* (001)-oriented polar orthorhombic Hf0.5Zr0.5O2 (space group Pca2_1) between short-circuited (110)-oriented molybdenum electrodes, 8 cation planes thick, ordered alloy, bcc Mo strained to fit the film, abrupt single-domain model, polarization counted from cubic fluorite, with Ru in place of the metal of the electrode's first plane at its top interface, polarized toward the top interface: LDA on r2SCAN+rVV10 geometries (remark: not checked against measurements; an electrode reconstructed) out-of-plane internal field E_int in the film (positive if parallel to the polarization) 4.7 MV/cm